{"compound": "am-InGaZnO4", "system": "O atom (neighbours Zn at 1.98 Å (which has 5 O), In at 2.04 Å (5 O), In at 2.14 Å (5 O)), sample 1, generated by quenching, no defect introduced, smeared by 1 eV, energy axis anchored to the peak position measured for ZnO", "method": "r2SCAN with a full core hole", "remark": "such values missed their lab check; a learned potential made the glass", "oxygen K-edge XAS onset (0.25 Mb cross-section threshold) [eV]": 531.08, "E_centroid (O K-edge XAS, 528–548 eV) [eV]": 538.34, "X-ray absorption peak energy E_p (O K edge, 1st of 2 peaks) [eV]": 532.5, "O K-edge XAS peak position (peak 2 of 2) [eV]": 537.6}